Computed values

* a shorted capacitor of wurtzite ZnO (0001) between N-ended TiN(111) electrodes, 8 cation planes thick, rock-salt TiN strained to fit the film, single domain, at the interface that the polarization points away from: r2SCAN+rVV10 (remark: not checked against measurements; an electrode reconstructed; an interface reacted; the film reconstructed here) area-normalised count of contacts from film zinc to electrode nitrogen 1.6 per nm², minimum d(Zn–N) across the interface (film Zn, electrode N) 1.93 Å, mean interfacial bond length between film Zn and electrode N 1.93 Å, area-normalised count of contacts from film zinc to electrode titanium 9.5 per nm², minimum d(Zn–Ti) across the interface (film Zn, electrode Ti) 2.77 Å, mean interfacial bond length between film Zn and electrode Ti 2.96 Å